DFT results

1. Ag₇In₃ intermetallic (C2/m), (100) surface plane, 7.3 Å thick layer: HSE06 density of states within about 0.2 eV of the Fermi energy 0.418 states/eV per atom
2. Zr4AlAs (P4/mcc), (101) surface, 6.3 Å film: HISS density of states within about 0.2 eV of the Fermi energy 0.539 states/eV per atom
3. ThSb, (110) film, about 11 Å thick, with Gd for the outermost Th: PBEsol+SOC density of states within about 0.2 eV of the Fermi energy 1.212 states/eV per atom, largest atomic spin magnetic moment 6.718 μ_B, maximum absolute local orbital moment 0.145 μ_B
4. pyrite LiO₂, (001) surface plane, 7.2 Å thick layer: r²SCAN density of states within about 0.2 eV of the Fermi energy 0.935 states/eV per atom
5. RuIr₂NiAl₄ intermetallic (P4mm): PBEsol density of states within about 0.2 eV of the Fermi energy 0.222 states/eV per atom, Hill-averaged shear modulus G_H 124.2 GPa, Hill-averaged Young's modulus 313.6 GPa, C11 364.6 GPa, C12 149.7 GPa, C13 143.3 GPa
6. TiNbSi4 (C2/m), (100) surface, 20.4 Å film: PBEsol density of states within about 0.2 eV of the Fermi energy 0.515 states/eV per atom
7. NbAu₂Zn₃ intermetallic (P4/mmm), (101) surface plane, 5.5 Å thick layer: SOGGA density of states within about 0.2 eV of the Fermi energy 0.603 states/eV per atom
8. calcium zirconium phosphide (CaZrP) (P4/nmm), (100) surface plane, 18.5 Å thick layer: r²SCAN+SOC density of states within about 0.2 eV of the Fermi energy 0.492 states/eV per atom
9. V₅Mo₃ intermetallic (P4/mmm), (110) surface plane, 8.5 Å thick layer: r²SCAN density of states within about 0.2 eV of the Fermi energy 0.935 states/eV per atom
10. niobium tungsten titanium oxide (Nb₂WTiO₈) (Cmmm), (100) surface plane, 10.2 Å thick layer: HSEsol density of states within about 0.2 eV of the Fermi energy 0.237 states/eV per atom
11. FeCo₂Ni₄ intermetallic (R3m), (112̄0) surface plane, 3.7 Å thick layer: r²SCAN density of states within about 0.2 eV of the Fermi energy 0.851 states/eV per atom, spin polarization near the Fermi level -65.88 %, largest atomic spin magnetic moment 3.168 μ_B
12. WRh₂ intermetallic (I4₁/amd), (001) surface plane, 11.5 Å thick layer: r²SCAN+SOC density of states within about 0.2 eV of the Fermi energy 0.806 states/eV per atom
13. U₂O₂Te (I4/mmm), (101) surface plane, 7.4 Å thick layer: PBEsol+SOC (remark: doubtful) density of states within about 0.2 eV of the Fermi energy 1.823 states/eV per atom
14. magnesium platinum silver oxide (Mg₂PtAg₃O₆), (010) film, approximately 14 Å in thickness, {11-20}-oriented with respect to the parent hexagonal axes: HSE06 density of states within about 0.2 eV of the Fermi energy 0.365 states/eV per atom
15. Rh₂Pt intermetallic (P3̄m1), (0001) surface plane, 6.6 Å thick layer: r²SCAN density of states within about 0.2 eV of the Fermi energy 1.982 states/eV per atom
16. Ta₂Ni₃ intermetallic (P4/nmm), (110) surface plane, 8.9 Å thick layer: optPBE-vdW density of states within about 0.2 eV of the Fermi energy 0.636 states/eV per atom